First-principles data

We ran PBEsol on Ba3Sn2O7 [Cmmm, #65] and found that its E_f is -2.4 eV per atom.
When MgHf2Pt4Zn [R-3m, #166] (+2.4% uniaxial strain parallel to [0001]) is calculated with MACE-MPA-0 (machine-learned potential), the strain energy is 3.984 meV/atom and the uniaxial stress σ (positive in tension) is 2.760 GPa.
When SnGe11Si2 [R3m] is calculated with r²SCAN, the V/N is 23 Å3/atom.
When Cs2HI [P4/mbm, #127] (+1% equibiaxial strain in (001), other strain components zero) is calculated with PBEsol (remark: without LO-TO splitting), the highest Γ-point phonon frequency is 606 1/cm.
When Cu2ZnSnSSe3 [P1, #1] (-0.5% uniaxial strain parallel to [001]) is calculated with r²SCAN, the unit-cell edge length a is 5.630 Å, the length of lattice vector b is 5.637 Å, the cell parameter along the c axis is 6.842 Å, the mass density is 5.424 g/cm³, the mean NN distance is 2.362 Å and the shortest Zn–X distance (X in the first shell) is 2.348 Å.
When Ca4PS2Cl [I4/mmm, #139] is calculated with HSE06, the computed E_g is 2.4 eV.
We ran LAK on Na2ScBiSe2S2 [P2/m, #10] ((001) in-plane biaxial strain of +1.5%) and found that its photon energy at which the absorption coefficient reaches 10 μm⁻¹ is 2.812 eV, its reflectance at 589 nm is 24.98 %, its refractive index at 589 nm is 2.999, its absorption index k at 589 nm is 0.000, its refractive index at 193 nm is 0.898 and its absorption index k at 193 nm is 1.887.
When TiRu2Pt [P4/mmm] is calculated with PET-OMat-S (machine-learned potential), the V/N is 15 Å3/atom.
When Ti4Si2CN [P-3m1, #164] is calculated with MS1, the V/N is 13 Å3/atom.
When InAlS2Se [Cmc21] (+1.5% biaxial strain in the (010) plane) is calculated with LMBJ, the computed E_g is 2.5 eV.
We ran rVV10 on PdNb2S6 [C2/m, #12] (pressure: 1.5 GPa) and found that its V/N is 19 Å3/atom.
When YbPt3B2 [P6/mmm] is calculated with HSE06 (remark: 4f levels left out), the computed E_g is 0.0 eV.
We ran AM05 on AgCuAu2Sn2 [Immm, #71] (+2% uniaxial strain parallel to [100]) and found that its density of states N(E) averaged over approximately E_F ± 0.2 eV is 0.339 states/eV per atom, its strain energy is 0.384 meV/atom and its uniaxial stress σ (positive in tension) is 0.303 GPa.
When MnTe2 [C2/m, #12] is calculated with r2SCAN+rVV10, the magnetic moment is 1.0 μB/atom.
When BaNi4InO7 [F-43m] (spins parallel) is calculated with WC, the magnetic moment is 0.7 μB/atom.
We ran LDA on Fe3Al [Fm-3m] and found that its orbital magnetic moment μ_L of the most magnetic species is 0.038 Bohr magnetons.
We ran r²SCAN on CrCo2Ge [P4/mmm, #123] ((110) in-plane biaxial strain of +1.6%) and found that its density of states N(E) averaged over approximately E_F ± 0.2 eV is 0.412 states/eV per atom, its mean Fermi velocity ⟨v_F⟩ is 2.881 10⁵ m/s, its spin polarisation near the Fermi level is 71.76 %, its highest spin moment of any atom is 2.321 Bohr magnetons, its strain energy is 5.122 meV/atom and its ⟨σ_∥⟩ (tension positive) is 4.476 GPa.
When SrCaCu4O4 [I-4m2, #119] (+6.75% [100]/[001] shear strain) is calculated with LDA (remark: doubtful: the cells may differ in a second way, such as a distortion that only some of them made, so their differences needn't come from the stated change), the average electron effective mass is 0.45 m_0.
We ran r²SCAN on MgCd6S3Se4 [R3m, #160] and found that its computed E_g is 0.3 eV.
When Ba2IrO6 [Fm-3m] (+4.5% biaxial strain in the (110) plane, other dimensions held) is calculated with optB86b-vdW, the computed E_g is 0.0 eV.
When RuPd3Ni2Si3 [Amm2, #38] is calculated with r²SCAN, the E_f is -0.5 eV per atom.
When CoPt6Cu5 [Immm, #71] is calculated with PBEsol+DMFT, the max. long-lived d moment (PM state) is 1.782 Bohr magnetons and the largest instantaneous d-shell moment m_inst is 1.987 Bohr magnetons.
When TiWRuCo3 [R3m] is calculated with r²SCAN, the computed E_g is 0.0 eV.
When Pb2TaO4 [I4/mmm, #139] is calculated with HSE06 (remark: doubtful: the cell is unstable against strain in DFT), the C11 is 281.8 GPa, the C12 is 86.80 GPa, the C13 is 86.77 GPa, the C33 is 167.1 GPa and the C44 is -88.33 GPa.
When Sr2NiPdS4 [C2/m, #12] is calculated with r²SCAN, the computed minimum vertical band gap is 0.336 eV.
When Y8C2BiAs3 [Amm2] is calculated with PBEsol, the min. optical phonon freq. at Γ (imag. as negative) is -54.96 1/cm.
When Gd3Sn7 [Cmmm, #65] is calculated with PBEsol, the E_f is -0.7 eV per atom.
When Mo2GaC MAX phase [P63/mmc] (-0.8% uniaxial strain along [0001]) is calculated with LDA, the density of states N(E) averaged over approximately E_F ± 0.2 eV is 0.573 states/eV per atom.
We ran r²SCAN on B5P2Bi2Sb [R3m] (-2.4% biaxial strain in the (11-20) plane) and found that its strain energy is 16.89 meV/atom and its ⟨σ_∥⟩ (tension positive) is -7.057 GPa.
When LiCa2AgCl6 [R3, #146] ((0001) in-plane biaxial strain of -1%) is calculated with optPBE-vdW, the average electron effective mass is 0.55 m_0.
We ran PBEsol on Hf2MnIr2NiAl2 [P-4m2, #115] and found that its E_f is -0.7 eV per atom.
When C4Cl4S3 [P-1, #2] (pressure: 3 GPa) is calculated with HSE06+D3, the computed minimum vertical band gap is 3.066 eV and the orientationally averaged effective hole mass (harmonic average) is 3.478 m_0.